Computed values

According to r2SCAN, the anti-phase boundary on the (110) plane in CdTe (space group F4̄3m, #216) (one fault every 31 Å, translated parallel to the plane from the ideal position, stretched 3% perpendicular to it at constant stress, mechanical work included) (remark: not checked against measurements) has a calculated band gap narrowing of 0.590 eV, a valence band edge relative to the perfect crystal's of 0.401 eV and a conduction band edge relative to the perfect crystal's of -0.189 eV. At the r2SCAN level, the extrinsic stacking fault on (111) in GaP (space group F-43m) (repeated every 50 Å) (remark: not checked against measurements) shows a calculated band gap narrowing of 0.031 eV, a valence band edge relative to the perfect crystal's of 0.020 eV and a conduction band edge relative to the perfect crystal's of -0.011 eV. According to HSE06 on r2SCAN geometries, the twin-like I3 (T2) stacking fault on (0001) planes in BeO (space group P6₃mc, #186) (periodic images 52 Å apart) has a calculated band gap narrowing of 0.060 eV, a valence band edge relative to the perfect crystal's of 0.020 eV, a conduction band edge relative to the perfect crystal's of -0.039 eV and a calculated band gap without the fault of 9.564 eV. According to TASK on r2SCAN geometries, the ISF lying in the (111) plane of ZnS (space group F4̄3m, #216) (normal strain of +3% across the plane (positive = tensile), σ⊥ held at the resulting value and its work included, one per 45 Å in a periodic cell) (remark: not checked against measurements; a shift away from the gap comes only from the repetition) has a calculated band gap narrowing of -0.006 eV, a valence band edge relative to the perfect crystal's of 0.003 eV and a conduction band edge relative to the perfect crystal's of 0.010 eV. At the r2SCAN level, the Holt-type inversion domain boundary on (101̄0) in InP (space group P6₃mc, #186) (with a lateral rigid-body shift off the ideal structure, periodically repeated every 29 Å) (remark: not checked against measurements) shows a calculated band gap narrowing of 0.336 eV, a valence band edge relative to the perfect crystal's of 0.268 eV and a conduction band edge relative to the perfect crystal's of -0.068 eV. At the r2SCAN level, the IDB* inversion domain boundary on (112̄0) in SiC (space group P6₃mc, #186) (periodic images 29 Å apart) (remark: not checked against measurements; a shift away from the gap comes only from the repetition) shows a calculated band gap narrowing of -0.018 eV, a valence band edge relative to the perfect crystal's of 0.018 eV and a conduction band edge relative to the perfect crystal's of 0.036 eV. At the r2SCAN level, the IDB* inversion domain boundary on (101̄0) in CdS (space group P6₃mc, #186) (2% in-plane biaxial tension (strain), periodic images 28 Å apart) (remark: not checked against measurements; a shift away from the gap comes only from the repetition) shows a calculated band gap narrowing of -0.023 eV, a valence band edge relative to the perfect crystal's of -0.001 eV and a conduction band edge relative to the perfect crystal's of 0.022 eV. According to HSE06 on r2SCAN geometries, the inclusion of four cubically stacked layers on (0001) in GaAs (space group P63mc) (both faces together, repeated every 59 Å) (remark: not checked against measurements; a shift away from the gap comes only from the repetition) has a calculated band gap narrowing of 0.007 eV, a valence band edge relative to the perfect crystal's of -0.012 eV and a conduction band edge relative to the perfect crystal's of -0.019 eV. According to TASK on r2SCAN geometries, the ISF lying in the (111) plane of AlAs (space group F4̄3m, #216) (2% in-plane biaxial tension (strain), periodic images 46 Å apart) (remark: not checked against measurements; a shift away from the gap comes only from the repetition) has a calculated band gap narrowing of -0.031 eV, a valence band edge relative to the perfect crystal's of -0.001 eV and a conduction band edge relative to the perfect crystal's of 0.030 eV. At the TASK on r2SCAN geometries level, the IDB* inversion domain boundary on (101̄0) in BN (space group P6₃mc, #186) (periodic images 31 Å apart) (remark: not checked against measurements) shows a calculated band gap narrowing of 0.003 eV, a valence band edge relative to the perfect crystal's of 0.000 eV and a conduction band edge relative to the perfect crystal's of -0.003 eV. At the TASK on r2SCAN geometries level, the ISF lying in the (111) plane of ZnSe (space group F4̄3m, #216) (periodic images 46 Å apart) (remark: not checked against measurements; a shift away from the gap comes only from the repetition) shows a calculated band gap narrowing of -0.006 eV, a valence band edge relative to the perfect crystal's of 0.005 eV and a conduction band edge relative to the perfect crystal's of 0.011 eV. According to r2SCAN, the IDB* inversion domain boundary on (112̄0) in GaN (space group P6₃mc, #186) (periodic images 30 Å apart) (remark: not checked against measurements; a shift away from the gap comes only from the repetition) has a calculated band gap narrowing of -0.007 eV, a valence band edge relative to the perfect crystal's of 0.009 eV and a conduction band edge relative to the perfect crystal's of 0.016 eV. At the HSE06 on r2SCAN geometries level, the shifted antiphase boundary on (110) in AlN (space group F-43m) (after sliding sideways from the ideal structure, repeated every 30 Å) (remark: not checked against measurements; a shift away from the gap comes only from the repetition) shows a calculated band gap narrowing of 0.109 eV, a valence band edge relative to the perfect crystal's of 0.184 eV and a conduction band edge relative to the perfect crystal's of 0.075 eV. At the TASK on r2SCAN geometries level, the IDB* inversion domain boundary on (101̄0) in InAs (space group P6₃mc, #186) (periodic images 30 Å apart) (remark: not checked against measurements; a shift away from the gap comes only from the repetition) shows a calculated band gap narrowing of -0.029 eV, a valence band edge relative to the perfect crystal's of -0.004 eV and a conduction band edge relative to the perfect crystal's of 0.025 eV. According to TASK on r2SCAN geometries, the antiphase boundary on (110) in AlSb (space group F-43m) (under 2% tensile biaxial strain in the plane, repeated every 30 Å) (remark: not checked against measurements) has a calculated band gap narrowing of 0.437 eV, a valence band edge relative to the perfect crystal's of 0.322 eV and a conduction band edge relative to the perfect crystal's of -0.115 eV. At the HSE06 on r2SCAN geometries level, the twinned slab bounded by two (111) twin boundaries three interplanar spacings apart in GaSb (space group F4̄3m, #216) (both interfaces combined, period 53 Å) (remark: not checked against measurements; a shift away from the gap comes only from the repetition) shows a calculated band gap narrowing of -0.001 eV, a valence band edge relative to the perfect crystal's of 0.011 eV and a conduction band edge relative to the perfect crystal's of 0.012 eV. According to HSE06 on r2SCAN geometries, the twinned slab bounded by two (111) twin boundaries three interplanar spacings apart in CdSe (space group F4̄3m, #216) (both interfaces combined, period 53 Å) (remark: not checked against measurements; a shift away from the gap comes only from the repetition) has a calculated band gap narrowing of -0.006 eV, a valence band edge relative to the perfect crystal's of 0.002 eV and a conduction band edge relative to the perfect crystal's of 0.008 eV. At the r2SCAN level, the four-layer cubic inclusion on (0001) in InN (space group P6₃mc, #186) (both interfaces combined, period 57 Å) (remark: not checked against measurements; a shift away from the gap comes only from the repetition) shows a calculated band gap narrowing of 0.080 eV, a valence band edge relative to the perfect crystal's of 0.090 eV and a conduction band edge relative to the perfect crystal's of 0.010 eV. According to TASK on r2SCAN geometries, the extrinsic stacking fault (ESF) on (111) in C (space group Fd3̄m, #227) (periodic images 51 Å apart) (remark: not checked against measurements; a shift away from the gap comes only from the repetition) has a calculated band gap narrowing of 0.001 eV, a valence band edge relative to the perfect crystal's of 0.038 eV and a conduction band edge relative to the perfect crystal's of 0.037 eV. According to TASK on r2SCAN geometries, the anti-phase boundary on the (110) plane in BAs (space group F4̄3m, #216) (with a lateral rigid-body shift off the ideal structure, periodically repeated every 30 Å) (remark: not checked against measurements) has a calculated band gap narrowing of 0.357 eV, a valence band edge relative to the perfect crystal's of 0.025 eV and a conduction band edge relative to the perfect crystal's of -0.332 eV. At the TASK on r2SCAN geometries level, the ISF lying in the (111) plane of Si (space group Fd3̄m, #227) (2% in-plane biaxial tension (strain), periodic images 44 Å apart) (remark: not checked against measurements; a shift away from the gap comes only from the repetition) shows a calculated band gap narrowing of -0.026 eV, a valence band edge relative to the perfect crystal's of -0.013 eV and a conduction band edge relative to the perfect crystal's of 0.013 eV.